Relaxed structures from a DFT study of N on O's site near the interface of amorphous HfO2 on amorphous InGa3Zn2O8

They can include metastable forms and reference structures, such as a clean host or a free molecule. Learned potentials proposed many of the starting structures, and made any amorphous part.

A periodic cell (Ga30Hf40In10NO159Zn20, charge +5), relaxed in r2SCAN:
260
Lattice="11 0 0 0 11 0 0 0 25.96" pbc="T T T"
O 6.374 8.245 0.028
Ga 0.88 4.799 0.245
O 0.589 1.225 0.356
Ga 1.853 9.236 0.584
O 4.544 5.648 0.69
O 4.351 10.911 0.675
O 0.693 7.827 0.751
O 3.513 8.38 0.941
Zn 4.793 1.836 0.986
O 10.26 5.737 0.958
In 9.736 2.361 1.112
O 7.653 9.893 1.389
O 1.85 5.425 1.74
O 7.224 5.793 1.667
Zn 7.269 0.798 1.765
Zn 7.112 7.878 1.847
In 9.762 9.776 1.898
O 1.01 10.251 1.918
Ga 1.399 1.205 2.11
O 3.157 1.94 2.14
Zn 5.769 4.505 2.102
Ga 4.546 9.694 2.126
O 6.222 2.548 2.15
Ga 0.519 6.704 2.31
O 9.114 7.726 2.309
O 0.603 2.952 2.369
O 9.328 0.796 2.503
Ga 8.913 5.492 2.527
In 3.475 6.694 2.501
O 8.889 3.624 2.566
Zn 2.67 3.747 2.711
O 5.262 7.984 2.88
O 5.778 10.984 3.026
O 1.702 7.794 3.199
O 4.284 4.82 3.368
O 3.345 10.093 3.461
Zn 7.572 2.752 3.647
O 10.588 5.705 3.577
Zn 4.068 0.942 3.669
Ga 1.508 9.609 3.724
Ga 0.213 3.985 3.888
O 1.182 0.667 4.03
O 10.327 9.567 4.042
O 8.135 5.997 4.239
In 10.101 0.735 4.514
In 9.101 7.849 4.481
Ga 6.768 10.546 4.488
O 1.941 4.195 4.58
Ga 5.508 7.775 4.727
O 7.144 8.783 4.695
O 3.5 6.805 4.857
O 8.036 0.876 4.956
O 10.28 2.872 5.019
O 6.63 3.462 5.111
Ga 3.525 4.952 5.167
O 3.713 1.867 5.252
Ga 7.221 5.107 5.514
O 1.689 9.331 5.608
O 5.889 6.327 5.753
O 5.916 0.102 6.027
In 1.955 1.077 5.981
Zn 5.104 2.762 6.146
Ga 2.798 7.982 6.053
O 4.61 8.574 6.372
O 10.843 0.239 6.547
O 9.76 7.808 6.461
Zn 0.025 9.247 6.609
Ga 7.494 0.971 6.777
Ga 10.533 3.249 6.785
O 4.126 4.404 6.861
Ga 4.777 10.251 7.146
O 7.924 5.136 7.25
O 1.158 2.534 7.284
O 10.508 5.011 7.253
Zn 5.663 7.11 7.456
O 3.105 10.97 7.454
O 6.343 2.203 7.569
O 9.158 2.191 7.556
Ga 9.135 6.516 7.599
O 2.076 7.355 7.637
O 8.348 10.646 7.847
Zn 1.013 5.776 7.943
Ga 9.988 0.508 8.208
O 7.388 7.517 8.334
In 7.774 3.5 8.538
O 0.445 9.779 8.654
O 5.801 10.251 8.68
Ga 4.266 4.542 8.757
Ga 7.483 9.299 8.897
Ga 2.25 10.25 8.922
Zn 1.923 2.366 8.958
O 4.577 6.495 8.983
Zn 5.565 1.319 9.163
O 10.203 6.829 9.17
O 3.871 2.764 9.253
O 2.33 5.33 9.381
Ga 2.833 7.284 9.374
O 3.499 9.043 9.548
O 6.133 4.477 9.665
Ga 10.769 8.585 9.926
O 9.997 0.91 10.045
O 7.28 1.908 9.986
O 2.163 0.673 10.065
O 9.009 9.191 10.161
In 6.361 6.529 10.267
O 8.882 4.129 10.412
O 0.913 2.937 10.578
Ga 9.583 5.846 10.632
O 1.352 7.745 10.584
O 6.449 8.72 10.624
Ga 4.855 9.754 10.701
O 5.034 0.573 10.887
Ga 8.385 0.83 10.945
Ga 1.671 4.544 10.95
Zn 0.601 0.541 11.15
Zn 7.116 3.471 11.199
In 3.563 1.937 11.268
O 8.192 6.759 11.343
O 3.362 4.075 11.616
O 0.078 5.3 11.593
Ga 8.031 8.684 11.732
In 10.191 3.086 11.927
O 0.328 9.716 11.901
O 5.29 6.354 12.071
O 8.02 10.569 12.228
O 8.307 2.059 12.443
O 4.297 9.168 12.376
Ga 1.214 8.133 12.469
Ga 3.84 5.471 12.646
O 0.066 1.406 12.902
O 2.919 1.025 13.005
N 6.25 3.537 13.01
O 2.264 6.514 12.954
O 10.609 7.433 13.232
Zn 5.62 7.946 13.152
O 5.306 2.79 13.293
O 1.309 3.815 13.38
O 7.496 8.358 13.493
Zn 10.755 10.475 13.546
Zn 3.42 10.23 13.647
O 9.611 4.245 13.652
Hf 0.198 5.54 13.727
Hf 7.844 0.642 13.995
O 6.738 4.144 14.002
Hf 1.657 2.053 14.139
O 1.931 8.729 14.248
O 4.1 5.358 14.493
Zn 8.927 7.649 14.463
O 9.287 10.654 14.837
Hf 2.994 7.109 14.95
O 4.873 8.006 14.995
O 0.859 0.176 15.111
O 6.238 10.954 15.065
O 8.639 2.156 15.258
O 9.656 6.064 15.315
O 3.43 2.526 15.431
Hf 8.605 4.229 15.417
O 1.366 5.841 15.419
O 3.453 10.496 15.573
Hf 5.024 4.002 15.695
O 0.721 2.553 15.969
Hf 10.226 1.123 16.182
Hf 6.022 9.105 16.194
Hf 4.694 0.849 16.312
O 6.858 5.117 16.27
O 7.756 8.203 16.346
Hf 1.439 9.615 16.352
O 5.94 2.472 16.656
O 2.637 7.875 16.75
O 10.856 8.061 16.708
Hf 0.029 6.027 16.924
O 9.796 4.305 17.021
Hf 2.271 3.079 17.234
O 4.079 4.29 17.355
O 10.659 10.487 17.365
O 5.515 10.555 17.672
O 5.368 7.812 17.75
Hf 9.225 8.786 17.775
O 3.726 1.725 17.937
Hf 6.708 6.31 17.897
O 9.688 1.809 17.978
O 1.429 4.732 17.967
O 2.408 10.15 17.982
O 8.15 10.426 18.243
Hf 3.423 8.215 18.632
O 1.337 2.046 18.655
O 8.361 7.056 18.673
Hf 5.309 3.049 18.821
Hf 10.422 3.539 18.923
O 10.689 5.953 18.946
O 6.042 4.965 19.105
O 1.548 7.79 19.274
Hf 9.909 0.281 19.361
Hf 2.76 0.582 19.46
Hf 6.576 0.1 19.575
O 6.983 2.228 19.634
O 3.634 6.389 19.566
O 10.035 9.029 19.595
O 8.817 4.384 19.813
Hf 1.612 5.797 19.948
O 4.773 1.051 20.061
O 3.535 9.585 20.136
O 0.809 10.924 20.233
O 4.23 3.519 20.401
O 9.981 2.075 20.454
O 0.693 4.008 20.483
Hf 9.393 6.279 20.486
O 8.341 0.121 20.669
Hf 0.788 8.939 20.788
O 6.25 9.714 21.003
O 2.467 1.681 21.212
Hf 4.573 5.362 21.241
Hf 7.789 3.3 21.334
O 0.236 6.842 21.342
O 8.194 7.602 21.402
Hf 0.611 2.233 21.619
O 2.554 5.656 21.75
O 6.556 4.88 21.768
O 5.292 7.176 21.966
Hf 4.429 9.078 21.962
Hf 8.197 9.573 22.005
Hf 4.294 2.054 22.096
O 10.315 9.503 22.128
O 8.971 5.216 22.222
O 2.304 8.479 22.157
O 6.322 2.176 22.427
O 4.304 10.996 22.567
O 4.216 4.017 22.898
Hf 7.194 6.564 22.907
O 8.763 2.693 23.004
O 0.506 3.427 23.188
Hf 1.638 6.784 23.178
O 0.497 0.883 23.264
O 7.228 8.596 23.551
O 8.72 10.688 23.676
Hf 9.663 4.323 23.957
O 0.325 8.184 24.045
Hf 10.745 10.155 23.987
O 3.215 1.709 24.072
O 4.317 8.902 24.063
Hf 7.169 2.09 24.414
O 5.84 5.902 24.422
O 3.142 6.344 24.401
O 0.325 5.741 24.517
O 8.621 6.322 24.518
Hf 3.943 10.843 24.616
O 6.096 0.239 24.67
Hf 1.296 2.166 24.712
Hf 4.165 4.421 24.86
O 1.929 10.221 24.992
O 8.051 3.812 25.118
Hf 7.494 9.897 25.253
O 5.45 2.924 25.361
Hf 4.679 7.403 25.396
O 2.35 3.796 25.52
Hf 10.186 7.282 25.465
O 10.697 3.437 25.563
O 9.625 9.315 25.652
Zn 7.239 5.42 25.775
O 8.206 1.178 25.933

A periodic cell (Ga30Hf40In10NO159Zn20, charge +4, net moment 1 μB), relaxed in r2SCAN:
260
Lattice="11 0 0 0 11 0 0 0 25.96" pbc="T T T"
O 6.365 8.246 0.025
Ga 0.881 4.798 0.226
O 0.595 1.229 0.354
Ga 1.851 9.239 0.578
O 4.54 5.651 0.69
O 0.68 7.838 0.749
O 4.345 10.912 0.669
O 10.263 5.741 0.948
O 3.51 8.382 0.937
Zn 4.791 1.836 0.978
In 9.739 2.361 1.108
O 7.655 9.894 1.379
O 1.851 5.421 1.724
O 7.223 5.793 1.664
Zn 7.271 0.8 1.754
Zn 7.107 7.881 1.844
In 9.763 9.771 1.89
O 1.016 10.252 1.918
Ga 1.402 1.203 2.108
O 3.159 1.942 2.14
O 6.221 2.551 2.143
Zn 5.761 4.508 2.093
Ga 4.542 9.698 2.123
Ga 0.524 6.701 2.296
O 9.102 7.722 2.316
O 0.601 2.947 2.372
O 9.332 0.794 2.497
Ga 8.912 5.501 2.529
In 3.479 6.692 2.498
O 8.89 3.63 2.56
Zn 2.67 3.75 2.707
O 5.26 7.988 2.883
O 5.78 10.987 3.02
O 1.71 7.79 3.185
O 4.282 4.824 3.369
O 3.346 10.098 3.462
Zn 7.568 2.765 3.641
O 10.594 5.707 3.567
Zn 4.072 0.947 3.673
Ga 1.51 9.601 3.729
Ga 0.213 3.987 3.885
O 1.187 0.668 4.032
O 10.329 9.568 4.028
O 8.146 5.995 4.249
In 10.105 0.739 4.512
In 9.102 7.855 4.488
Ga 6.772 10.559 4.486
O 1.942 4.196 4.572
Ga 5.507 7.783 4.732
O 7.145 8.795 4.694
O 8.041 0.892 4.947
O 3.502 6.804 4.869
O 10.282 2.886 5.027
O 6.628 3.474 5.106
O 3.714 1.888 5.248
Ga 3.522 4.952 5.174
Ga 7.232 5.111 5.533
O 1.681 9.3 5.607
O 5.906 6.341 5.759
O 5.914 0.133 6.013
In 1.955 1.099 5.979
Ga 2.803 7.97 6.08
Zn 5.107 2.775 6.156
O 4.617 8.583 6.369
O 10.854 0.238 6.538
O 9.769 7.809 6.461
Zn 0.036 9.241 6.642
Ga 7.501 1.002 6.772
Ga 10.527 3.284 6.795
O 4.131 4.415 6.868
Ga 4.787 10.265 7.134
O 1.144 2.54 7.283
O 10.517 5.031 7.307
O 7.932 5.139 7.268
O 3.104 10.965 7.43
Zn 5.688 7.123 7.465
O 6.354 2.228 7.574
O 9.154 2.213 7.553
Ga 9.13 6.543 7.627
O 2.092 7.361 7.673
O 8.358 10.664 7.823
Zn 0.983 5.82 8.069
Ga 9.994 0.532 8.189
O 7.422 7.538 8.32
In 7.778 3.518 8.593
O 0.451 9.777 8.662
O 5.823 10.272 8.653
Ga 4.289 4.553 8.774
Ga 7.49 9.32 8.886
Ga 2.258 10.247 8.906
Zn 1.929 2.405 8.95
O 4.606 6.51 8.981
Zn 5.584 1.333 9.16
O 3.873 2.773 9.239
O 10.225 6.874 9.195
Ga 2.866 7.296 9.408
O 2.367 5.355 9.453
O 3.523 9.06 9.54
O 6.127 4.476 9.701
O 2.159 0.675 10.039
O 10.018 0.93 10.018
O 7.282 1.925 10.007
Ga 10.774 8.647 10.001
O 8.989 9.258 10.171
In 6.373 6.519 10.294
O 8.879 4.159 10.425
O 0.978 2.966 10.584
Ga 9.598 5.866 10.648
O 1.386 7.781 10.609
O 6.436 8.717 10.596
Ga 4.861 9.76 10.713
O 5.027 0.577 10.858
Ga 8.408 0.821 10.928
Ga 1.739 4.557 11.04
Zn 0.612 0.523 11.131
In 3.548 1.917 11.247
Zn 7.114 3.434 11.315
O 8.21 6.803 11.327
O 0.103 5.311 11.589
O 3.438 4.027 11.667
Ga 7.994 8.73 11.732
In 10.24 3.099 11.899
O 0.253 9.692 11.872
O 5.278 6.398 12.072
O 7.892 10.616 12.22
O 8.433 2.057 12.389
O 4.316 9.19 12.387
Ga 1.228 8.128 12.486
Ga 3.93 5.412 12.706
O 0.117 1.396 12.851
O 2.946 1.011 12.996
O 2.301 6.462 12.952
N 6.318 3.461 13.148
O 10.63 7.423 13.233
Zn 5.621 7.96 13.174
O 1.317 3.79 13.355
O 7.5 8.348 13.482
Zn 10.605 10.515 13.489
O 9.624 4.257 13.622
O 5.96 2.31 13.746
Hf 0.212 5.531 13.724
Zn 3.419 10.221 13.664
Hf 7.68 0.803 13.946
Hf 1.666 2.019 14.126
O 6.733 4.32 14.096
O 1.956 8.706 14.216
Zn 8.93 7.651 14.452
O 4.104 5.322 14.554
O 9.177 10.773 14.781
Hf 3.008 7.076 14.952
O 4.872 8.012 15.011
O 0.782 0.146 15.057
O 6.186 10.886 15.104
O 8.61 2.223 15.256
O 9.668 6.074 15.298
O 3.465 2.509 15.406
Hf 8.577 4.265 15.369
O 1.374 5.821 15.419
O 3.344 10.532 15.585
Hf 5.126 3.921 15.655
O 0.741 2.521 15.951
Hf 10.176 1.126 16.129
Hf 6.053 9.081 16.211
Hf 4.681 0.819 16.291
O 7.794 8.196 16.319
Hf 1.412 9.623 16.323
O 6.867 5.076 16.404
O 2.627 7.886 16.733
O 10.85 8.056 16.701
O 5.929 2.407 16.773
Hf 0.029 6.017 16.914
O 9.813 4.308 17.002
Hf 2.29 3.09 17.203
O 4.127 4.254 17.331
O 10.608 10.487 17.332
O 5.456 10.508 17.685
O 5.367 7.79 17.765
Hf 9.217 8.769 17.762
O 3.68 1.7 17.921
O 9.663 1.805 17.953
O 1.449 4.742 17.961
Hf 6.663 6.266 17.988
O 2.343 10.142 17.988
O 8.11 10.398 18.234
O 1.318 2.081 18.649
Hf 3.411 8.231 18.607
O 8.334 7.051 18.689
Hf 5.269 3.02 18.812
Hf 10.414 3.532 18.889
O 10.685 5.955 18.935
O 5.961 4.966 19.238
Hf 9.878 0.282 19.33
O 1.54 7.785 19.265
Hf 2.719 0.59 19.438
O 3.626 6.405 19.542
Hf 6.549 0.087 19.558
O 6.962 2.22 19.641
O 10.027 9.026 19.586
O 8.798 4.386 19.794
Hf 1.613 5.791 19.93
O 4.75 1.054 20.038
O 3.503 9.591 20.131
O 0.768 10.938 20.218
O 9.948 2.077 20.436
O 4.157 3.494 20.397
O 0.666 4.012 20.478
Hf 9.395 6.271 20.476
O 8.321 0.11 20.654
Hf 0.782 8.944 20.761
O 6.232 9.701 20.986
O 2.438 1.65 21.219
Hf 4.597 5.344 21.182
Hf 7.784 3.28 21.312
O 0.238 6.843 21.333
O 8.191 7.593 21.4
Hf 0.586 2.231 21.594
O 2.569 5.659 21.726
O 6.562 4.86 21.795
O 5.29 7.164 21.949
Hf 4.413 9.068 21.945
Hf 8.188 9.565 21.989
Hf 4.275 2.052 22.076
O 2.294 8.48 22.15
O 10.306 9.492 22.118
O 8.982 5.213 22.214
O 6.308 2.161 22.421
O 4.299 10.986 22.556
O 4.22 4.01 22.884
Hf 7.186 6.556 22.897
O 8.755 2.682 22.992
Hf 1.64 6.777 23.149
O 0.496 3.417 23.176
O 0.479 0.88 23.256
O 7.217 8.595 23.541
O 8.711 10.681 23.663
Hf 9.658 4.315 23.94
O 0.33 8.179 24.035
Hf 10.736 10.148 23.969
O 3.208 1.702 24.061
O 4.31 8.896 24.053
Hf 7.16 2.089 24.399
O 5.834 5.902 24.423
O 3.136 6.34 24.393
O 0.324 5.736 24.501
O 8.615 6.324 24.512
Hf 3.942 10.838 24.602
O 6.092 0.235 24.667
Hf 1.29 2.158 24.696
Hf 4.162 4.421 24.835
O 1.927 10.221 24.985
O 8.041 3.813 25.1
Hf 7.49 9.891 25.24
O 5.443 2.923 25.354
Hf 10.189 7.277 25.446
Hf 4.671 7.4 25.389
O 2.347 3.793 25.5
O 10.693 3.436 25.555
O 9.62 9.308 25.639
Zn 7.24 5.42 25.771
O 8.204 1.183 25.924

A periodic cell (Ga30Hf40In10NO159Zn20, charge +5), relaxed in r2SCAN:
260
Lattice="11 0 0 0 11 0 0 0 25.96" pbc="T T T"
O 6.375 8.245 0.029
Ga 0.866 4.798 0.259
O 0.583 1.228 0.354
Ga 1.851 9.233 0.587
O 4.54 5.656 0.691
O 4.351 10.912 0.681
O 0.689 7.826 0.756
O 3.513 8.381 0.943
Zn 4.794 1.835 0.998
O 10.254 5.737 0.968
In 9.731 2.362 1.114
O 7.647 9.896 1.392
O 1.848 5.429 1.746
O 7.22 5.791 1.672
Zn 7.267 0.799 1.77
Zn 7.109 7.879 1.851
In 9.758 9.778 1.9
O 1.008 10.254 1.915
Ga 1.397 1.208 2.107
O 3.154 1.942 2.143
Zn 5.784 4.497 2.128
Ga 4.547 9.693 2.13
O 6.225 2.542 2.161
Ga 0.52 6.707 2.317
O 9.109 7.727 2.306
O 0.602 2.959 2.367
O 9.327 0.796 2.505
Ga 8.91 5.49 2.533
In 3.478 6.694 2.503
O 8.885 3.623 2.569
Zn 2.668 3.749 2.714
O 5.265 7.984 2.882
O 5.777 10.982 3.032
O 1.704 7.798 3.203
O 4.285 4.817 3.367
O 3.344 10.095 3.461
O 10.586 5.709 3.583
Zn 4.069 0.943 3.671
Zn 7.584 2.739 3.661
Ga 1.507 9.614 3.72
Ga 0.214 3.988 3.891
O 1.181 0.67 4.025
O 10.327 9.564 4.041
O 8.133 5.994 4.244
In 10.102 0.733 4.514
In 9.104 7.845 4.482
Ga 6.77 10.547 4.492
O 1.94 4.202 4.582
Ga 5.519 7.772 4.729
O 7.151 8.784 4.696
O 3.509 6.804 4.851
O 8.037 0.883 4.954
O 10.275 2.871 5.013
O 6.621 3.463 5.104
Ga 3.532 4.951 5.168
O 3.71 1.87 5.252
Ga 7.223 5.1 5.523
O 1.693 9.337 5.603
O 5.896 6.326 5.759
O 5.92 0.108 6.028
In 1.957 1.067 5.977
Ga 2.807 7.989 6.038
Zn 5.104 2.758 6.15
O 4.618 8.573 6.367
O 10.846 0.234 6.54
O 9.764 7.802 6.46
Zn 0.03 9.24 6.604
Ga 7.5 0.979 6.781
Ga 10.525 3.246 6.781
O 4.132 4.405 6.861
Ga 4.785 10.248 7.143
O 10.512 5.012 7.232
O 1.153 2.529 7.272
O 7.927 5.119 7.258
O 3.111 10.962 7.449
Zn 5.669 7.105 7.464
O 6.345 2.207 7.572
O 9.156 2.189 7.556
Ga 9.134 6.507 7.597
O 2.086 7.357 7.62
O 8.354 10.642 7.84
Zn 1.032 5.768 7.891
Ga 9.994 0.506 8.199
O 7.4 7.506 8.331
In 7.771 3.495 8.569
O 0.453 9.765 8.642
O 5.811 10.236 8.673
Ga 4.278 4.534 8.761
Zn 1.932 2.352 8.937
Ga 7.49 9.289 8.886
Ga 2.257 10.237 8.916
O 4.588 6.486 8.989
Zn 5.578 1.304 9.16
O 3.873 2.754 9.236
O 10.201 6.815 9.167
O 2.331 5.328 9.342
Ga 2.84 7.275 9.358
O 3.506 9.031 9.542
O 6.135 4.458 9.695
Ga 10.77 8.561 9.898
O 10.021 0.906 10.034
O 7.298 1.877 9.973
O 2.17 0.664 10.052
O 9.019 9.191 10.152
In 6.368 6.504 10.287
O 8.886 4.122 10.419
O 0.939 2.928 10.566
Ga 9.591 5.835 10.636
O 1.357 7.742 10.572
O 6.45 8.704 10.619
Ga 4.859 9.743 10.7
O 5.021 0.562 10.869
Ga 8.406 0.803 10.924
Ga 1.681 4.549 10.911
Zn 0.617 0.526 11.143
In 3.561 1.945 11.248
Zn 7.109 3.403 11.264
O 8.208 6.76 11.351
O 3.374 4.101 11.567
O 0.099 5.285 11.582
Ga 8.032 8.68 11.72
In 10.204 3.069 11.889
O 0.351 9.723 11.915
O 5.294 6.359 12.085
O 8.015 10.556 12.211
O 8.344 2.036 12.417
O 4.303 9.17 12.38
Ga 1.232 8.139 12.456
Ga 3.845 5.462 12.646
O 5.609 2.929 12.681
O 0.112 1.418 12.894
O 2.969 1.045 13.011
O 2.278 6.528 12.956
O 10.635 7.416 13.204
Zn 5.628 7.947 13.156
O 1.407 3.838 13.383
O 7.082 4.205 13.464
O 7.508 8.367 13.495
Zn 10.802 10.486 13.56
N 6.061 3.519 13.682
O 9.716 4.197 13.658
Hf 0.258 5.53 13.716
Zn 3.442 10.243 13.654
Hf 7.861 0.636 13.97
Hf 1.686 2.068 14.127
O 1.936 8.743 14.256
Zn 8.962 7.619 14.379
O 4.1 5.369 14.497
O 9.309 10.661 14.821
Hf 3 7.129 14.951
O 4.879 8.02 14.998
O 0.885 0.186 15.125
O 6.254 10.985 15.065
O 8.63 2.157 15.24
O 9.67 6.065 15.28
O 3.47 2.539 15.421
Hf 8.622 4.23 15.36
O 1.378 5.853 15.433
O 3.486 10.503 15.585
Hf 4.982 4.071 15.784
O 0.717 2.57 15.947
O 6.843 5.135 16.076
Hf 10.231 1.131 16.169
Hf 6.011 9.131 16.2
Hf 4.711 0.881 16.308
O 7.721 8.174 16.376
Hf 1.445 9.616 16.363
O 5.93 2.527 16.703
O 10.86 8.064 16.705
O 2.651 7.878 16.758
Hf 0.013 6.025 16.917
O 9.743 4.332 17.02
Hf 2.249 3.057 17.241
O 3.981 4.298 17.407
O 10.664 10.495 17.358
O 5.371 7.801 17.742
O 5.526 10.576 17.676
Hf 6.778 6.347 17.759
Hf 9.229 8.796 17.767
O 3.722 1.716 17.939
O 9.686 1.816 17.961
O 1.362 4.691 17.969
O 2.413 10.139 17.994
O 8.154 10.433 18.235
Hf 3.434 8.195 18.646
O 1.323 2.017 18.653
O 8.381 7.061 18.66
Hf 5.332 3.054 18.82
Hf 10.413 3.544 18.913
O 6.156 4.913 18.867
O 10.686 5.974 18.947
O 1.558 7.785 19.283
Hf 9.922 0.288 19.351
Hf 2.771 0.574 19.465
Hf 6.581 0.106 19.581
O 3.635 6.371 19.606
O 10.044 9.038 19.582
O 6.991 2.221 19.659
O 8.827 4.385 19.83
Hf 1.594 5.792 19.955
O 4.773 1.056 20.075
O 3.553 9.579 20.135
O 0.819 10.924 20.248
O 9.987 2.071 20.443
O 4.294 3.567 20.418
O 0.684 4.006 20.481
Hf 9.379 6.287 20.479
O 8.354 0.111 20.66
Hf 0.782 8.938 20.789
O 6.25 9.731 21.021
O 2.473 1.718 21.196
Hf 7.775 3.323 21.339
Hf 4.514 5.381 21.331
O 0.218 6.848 21.343
O 8.185 7.615 21.395
Hf 0.608 2.234 21.614
O 6.534 4.912 21.719
O 2.497 5.639 21.778
O 5.278 7.194 21.995
Hf 4.427 9.093 21.969
Hf 8.198 9.581 22.009
Hf 4.292 2.062 22.1
O 10.313 9.505 22.132
O 8.942 5.23 22.231
O 2.299 8.481 22.161
O 6.312 2.201 22.444
O 4.291 0.01 22.573
O 4.191 4.02 22.929
Hf 7.192 6.575 22.904
O 8.755 2.704 23.002
O 0.492 3.429 23.186
Hf 1.619 6.797 23.198
O 0.5 0.885 23.261
O 7.232 8.599 23.556
O 8.719 10.697 23.681
Hf 9.654 4.331 23.959
Hf 10.741 10.163 23.991
O 3.205 1.717 24.08
O 0.308 8.189 24.056
O 4.314 8.916 24.071
Hf 7.164 2.097 24.42
O 5.836 5.901 24.418
O 3.137 6.353 24.401
O 0.314 5.746 24.529
O 8.613 6.329 24.526
Hf 3.935 10.854 24.625
O 6.092 0.245 24.671
Hf 1.285 2.175 24.709
Hf 4.155 4.424 24.896
O 1.925 10.219 24.995
O 8.043 3.818 25.121
Hf 7.49 9.904 25.256
O 5.444 2.927 25.375
Hf 4.679 7.411 25.392
O 2.337 3.8 25.535
Hf 10.172 7.287 25.48
O 10.686 3.44 25.564
O 9.62 9.323 25.66
Zn 7.23 5.426 25.778
O 8.202 1.181 25.936
